compound	system	functional	remark	initial-state O 1s core-level binding energy shift relative to the O average in the defect-free film [eV]	O 1s BE shift (initial state only, same atom, defective minus pristine) [eV]
amorphous InGaZnO4 (cooled at 270 K/ps)	O atom (bonded to 1 In and 3 Zn; to 1 In, 1 Ga and 2 Zn without the defect; 2.29 Å from the defect) at an O vacancy (charge 0; the missing O was bonded to 1 In, 1 Ga and 2 Zn; nearest metals Zn at 1.7 Å, Zn at 1.7 Å, Ga at 1.7 Å, In at 2.4 Å and In at 3.4 Å)	r2SCAN	not checked against measurements; a learned potential made the glass; includes a lasting rearrangement of the glass; with the core hole its sign may differ	-0.29	-0.63
amorphous In-Ga-Zn oxide (In:Ga:Zn = 1:3:2)	O atom (bonded to 2 Ga and 1 Zn; 2.87 Å from the defect) at interstitial H (charge +1; as a hydroxyl; nearest metals Ga at 2.5 Å, Zn at 2.6 Å, Zn at 2.6 Å, Zn at 2.7 Å and Zn at 2.7 Å)	r2SCAN	not checked against measurements; a learned potential made the glass; without the cell's charged background, about 0.2 eV higher per unit of positive charge; with the core hole its sign may differ	0.07	0.02
amorphous Ga2O3	O atom (bonded to 3 Ga; 2.81 Å from the defect) (the higher in shift of 2 such) at interstitial H (charge -1; as H on metal; nearest metals Ga at 1.6 Å, Ga at 2.2 Å, Ga at 2.5 Å, Ga at 2.6 Å and Ga at 3.2 Å)	r2SCAN	not checked against measurements; a learned potential made the glass; usually not the lowest form at this charge; includes a lasting rearrangement of the glass; without the cell's charged background, about 0.2 eV higher per unit of positive charge; with the core hole its sign may differ	0.13	0.11
amorphous InZnO_x (In/Zn = 1/5)	O atom (bonded to 4 Zn; 3.05 Å from the defect) at an O vacancy (charge +2; the missing O was bonded to 4 Zn; nearest metals Zn at 2.1 Å, Zn at 2.5 Å, Zn at 2.6 Å, Zn at 2.7 Å and Zn at 3.7 Å)	r2SCAN	not checked against measurements; a learned potential made the glass; includes a lasting rearrangement of the glass; without the cell's charged background, about 0.2 eV higher per unit of positive charge; with the core hole its sign may differ	0.31	0.18
amorphous In-Ga-Zn oxide (In:Ga:Zn = 3:1:2)	O atom (bonded to 2 In and 1 Ga; 3.06 Å from the defect) at an O vacancy holding two H (charge 0; as two H on metals; the missing O was bonded to 4 In; nearest metals In at 1.9 Å, In at 2.2 Å, In at 2.4 Å, In at 2.4 Å and Ga at 3.4 Å)	r2SCAN	not checked against measurements; a learned potential made the glass; with the core hole its sign may differ	-0.13	0.25
amorphous 10:1:1 indium-gallium-zinc oxide	O atom (bonded to 3 In; 3.04 Å from the defect) at an O vacancy holding one H (charge -1; as H on metal; the missing O was bonded to 4 In; nearest metals In at 1.7 Å, In at 1.9 Å, In at 2.2 Å, In at 3.1 Å and In at 3.7 Å)	r2SCAN	not checked against measurements; a learned potential made the glass; it may ionize in a larger cell; metals trap two of the electrons, and in HSE06 such forms are almost never as stable as charge +1; without the cell's charged background, about 0.2 eV higher per unit of positive charge; with the core hole its sign may differ	-0.61	-0.07
amorphous 1:1:2 indium-gallium-zinc oxide	O atom (bonded to 1 In, 1 Ga and 2 Zn; 3.82 Å from the defect) at an O vacancy (charge 0; the missing O was bonded to 1 In and 3 Zn; nearest metals In at 1.6 Å, Zn at 1.8 Å, Zn at 2.3 Å, Zn at 2.4 Å and Ga at 3.6 Å)	r2SCAN	not checked against measurements; a learned potential made the glass; with the core hole its sign may differ	0.36	0.19
amorphous 3:2:1 indium-gallium-zinc oxide	O atom (bonded to 2 In, 1 Ga and 1 Zn; 3.18 Å from the defect) at an O vacancy (charge 0; the missing O was bonded to 2 In and 1 Ga; nearest metals In at 1.7 Å, In at 1.8 Å, Ga at 2.4 Å, In at 3.0 Å and Ga at 3.4 Å)	r2SCAN	not checked against measurements; a learned potential made the glass; with the core hole its sign may differ	0.15	-0.23